Simulation summary

Y3PdLi2 (P4/mmm); WC; average DOS within approximately ±0.2 eV of the Fermi level 1.048 states/eV per atom